Simulation summary

CuMgCoO$_4$ (Imma, #74) was studied in HSE06, where its computed least direct gap equals 2.48 eV.
Sr$_3$Nb$_2$O$_8$ (R-3m, #166) was studied in HSE06, where its computed least direct gap equals 5.86 eV and its computed band gap with spin-orbit coupling equals 5.83 eV.
Na$_2$Hf$_2$SnSe$_6$ (C2/m, #12) was studied in r2SCAN+rVV10, where its computed least direct gap equals 1.61 eV and its computed band gap with spin-orbit coupling equals 1.37 eV.
Ba$_{10}$Sn$_5$Te$_{14}$S$_6$ (Pm, #6) was studied in r2SCAN+rVV10, where its computed least direct gap equals 1.78 eV and its computed band gap with spin-orbit coupling equals 1.61 eV.